| formula | space group | system | theory | remark | result |
|---|---|---|---|---|---|
| amorphous In2O3 (a-In2O3) | - | O atom (bonded to 4 In; 3.29 Å from the defect) at an O vacancy with one H 2.8 Å away (charge -1; as H on metal; the missing O was bonded to 4 In; the metals nearest to the vacant site are In at 1.8 Å, In at 2.1 Å, In at 2.1 Å, In at 2.6 Å and In at 3.7 Å) | r2SCAN | not checked against measurements; a learned potential made the glass; it may ionize in a larger cell; metals trap two of the electrons, and in HSE06 such forms are almost never as stable as charge +1; without the cell's charged background, about 0.2 eV higher per unit of positive charge; with the core hole its sign may differ | initial-state chemical shift of the O 1s binding energy from its mean in the defect-free film 0.32 eV; initial-state ΔBE(O 1s) vs. the same atom without the defect 0.09 eV |
| clean β-Si3N4(0001) surface | - | O atom (in OH; bonded to H, and to Si of the surface; donating an H bond to N; one of 2 alike) of reacted H2O2 (split into 2 × OH (on Si)), θ = 0.67 nm⁻² | r2SCAN ΔSCF on r2SCAN+rVV10 geometries | its lab check passed, but had no case like this; the surface is metastable, as it has a lower form; other products may be lower | EB(O 1s) (adsorbate-free surface E_vac = 0, calibrated to one experimental line) 536.53 eV |
| elementary step NH2* + O* → NH* + OH* on Al/Ru-terminated RuAl(110) | - | - | RPBE//rev-vdW-DF2 | - | activation barrier with respect to the separately adsorbed reactants 1.04 eV |
| baddeleyite (zirconium dioxide) | - | defect pair of a Sc-for-Zr substitution and a Nb-for-Zr substitution, charge -1, spin 1/2, about C1 symmetry, nucleus: Sc with 7 O at 2.07 to 2.32 Å, part of the defect, 3.87 Å from the atom with the most spin | DD-PBE0 on HSE06 geometries | transition-metal guests' couplings missed their lab check | isotropic ⁴⁵Sc hyperfine coupling constant A_iso 3.97 MHz; axial anisotropic part b of the scandium-45 hyperfine tensor (A∥ = a + 2b) 0.74 MHz |
| V_O in amorphous In-Ga-Zn-O (In:Ga:Zn = 10:1:1 at. ratio) | - | N = 177 atoms, sample 7 | HSE06 (relaxed in HSE06) + transition-state theory with r2SCAN prefactors | a learned potential made the glass; not checked against measurements; corrected for the glass's own relaxation | log10 of the defect diffusion coefficient in cm²/s at 200 °C, with the Fermi level at the CBM and trapping at charge 0 -14.2 |
| amorphous 2:1:2 indium-gallium-zinc oxide | - | O atom (bonded to 2 In and 2 Zn at 1.90 to 2.19 Å), no defects, quench #7 | r2SCAN | such values missed their lab check; a learned potential made the glass | nuclear quadrupole coupling constant C_Q of ¹⁷O 4.26 MHz; EFG asymmetry parameter η 0.44 |
| the reaction HCHO* → HCO* + H* on Rh(111) precovered with 1.9 (EtCp) per nm² | - | 1.57 nm² cell | rev-vdW-DF2 | this method missed its lab check on clean surfaces' barriers; the clean surface's cell may differ in width | transition-state destabilization relative to the clean surface, both energies referenced to the gas (positive = less stable) 0.08 eV |
| monoclinic hafnia | P2_1/c | defect pair of a Zr-for-Hf substitution and a Sr-for-Hf substitution, charge -1, spin 1/2, about C1 symmetry, nucleus: Hf with 7 O at 1.97 to 2.28 Å, 2.1 Å from the atom with the most spin | HSE06 | the isotropic part lacks core polarization | smallest-magnitude principal value of the ¹⁷⁷Hf hyperfine tensor -20.7 MHz; intermediate-magnitude principal value of the ¹⁷⁷Hf hyperfine tensor -22.5 MHz; largest-magnitude principal value of the ¹⁷⁷Hf hyperfine tensor -24.9 MHz |
| cubic aluminum arsenide | - | defect pair of H in an interstitial position and a C-for-As substitution, charge 0, C3v symmetry, local vibrational mode: the 9th highest of 9, 2-fold degenerate, in a phonon gap | r2SCAN | its lab check passed, but had no case like this | ω_harm 248 cm⁻¹; ω_harm (defect H → D) 244 cm⁻¹; vibrational frequency in the harmonic approximation with the defect's C labelled as ¹³C rather than ¹²C 246 cm⁻¹ |
| SiHCl2 adsorbed on Si-terminated Mo3Si(110) precovered with 3.7 PF3 per nm² | - | 1.35 nm² cell | RPBE//rev-vdW-DF2 | the same calculation in rev-vdW-DF2 missed its lab check on clean surfaces | formation energy E_f with respect to gaseous HCl, SiH4 and H2 -1.05 eV; adsorption energy relative to that on the clean surface (positive = destabilized) 0.97 eV |
| zirconium nitride | Fm-3m | randomly distributed substitutional Ru on Zr sites, mean over directions with stationary atoms, defect-to-lattice-site ratio 2.9:100, or 6% of the zirconium positions | PBEsol + Kubo-Greenwood | - | residual electrical resistivity 35.4 uOhm cm; ratio of residual resistivity ρ0 to defect content 12 μΩ cm per % of sites |
| non-crystalline Ga-Zn oxide of metal composition Ga:Zn = 5:1 | - | Zn atom (with a share of the trapped electrons; neighbours O at 1.95, 2.05 and 2.06 Å; nearest metal Ga at 2.46 Å; 4.11 Å from the defect) at interstitial H (charge -1; as a hydroxyl; nearest metals Ga at 2.4 Å, Ga at 2.5 Å, Zn at 2.8 Å, Ga at 2.9 Å and Ga at 3.0 Å) | HSE06 ΔSCF on r2SCAN geometries | not checked against measurements; a learned potential made the glass; metals trap two of the electrons; includes a lasting rearrangement of the glass; without the cell's charged background, about 0.2 eV higher per unit of positive charge | Zn 2p chemical shift in binding energy, referenced to the average of all Zn sites in the defect-free film -0.25 eV |